Calculated properties

NiCu2Al4 (Cmmm) by PBEsol → near-Fermi-level density of states (DOS, window half-width ≈ 0.2 eV) 0.194 states/eV per atom, shear modulus (VRH average) 78.98 GPa, Hill Young's modulus E_H 197.2 GPa, ν_H 0.249, longitudinal wave velocity of the polycrystalline aggregate 6.791 km s⁻¹, aggregate shear-wave velocity V_S 3.928 km s⁻¹
TiPt2S3Se3 (P3m1, #156), +1.6% equibiaxial strain in (0001), other strain components zero by HSEsol → calculated min. direct gap 0.965 eV
BaSrLaRuO6 (F-43m, #216) by PBEsol (remark: not the ground state) → average volume per atom 15.2 A^3/atom
CrMn3Ni2 (Amm2, #38), external pressure of 8 GPa by r2SCAN → a 3.991 angstrom, b-axis length 2.395 angstrom, cell length c 12.86 angstrom, calculated density 9.028 g/cm3, mean NN distance 2.393 angstrom, smallest first-neighbour distance of manganese 2.390 angstrom
PtAgRu6 (P2/m, #10) by HSE06 → Debye temperature derived from elastic moduli 466.4 K
Cu7Ag (Fm-3m, #225) by GFN1-xTB (tight binding) → K_0 82 GPa
NiRuF6 (P312) by r2SCAN → magnetic moment per atom 0.50 μB per atom
SrRu2O6 (P-31m), +1.5% biaxial strain in the (11-20) plane, other dimensions held by r2SCAN → mean NN distance 2.007 angstrom, smallest first-neighbour distance of ruthenium 1.935 angstrom, longest Ru–X distance (X = first-shell neighbor) 1.942 angstrom
Fe2Pd3Ni3 (Pm, #6) by PET-OMat-S (machine-learned potential) → softest optical mode frequency at q = 0 (negative if unstable) 52.96 1/cm
InB3NP3 (Pm, #6), external pressure of 3 GPa by r2SCAN → longest N–X distance (X = first-shell neighbor) 1.508 angstrom, dilatation ΔV/V -2.950 %
EuOBr (P4/nmm, #129), [001] axis strained uniaxially by +0.8% by r²SCAN+D3(BJ) → magnetic moment per atom 2.00 μB per atom
Ni2Co5Cu (Cmmm) by LDA → softest optical mode frequency at q = 0 (negative if unstable) 123.4 1/cm